Task: estimate the DFT-PBEsol result for Fe2Ni3S2 (R-3m, No. 166).
Answer: largest atomic magnetic moment 3.15 Bohr magnetons, saturation magnetization 0.97 T, abs((N_↑ − N_↓)/(N_↑ + N_↓)) at E_F 71 % and magnetic energy difference ΔE = E_other − E_FM (lowest-energy other order) 24 meV per magnetic atom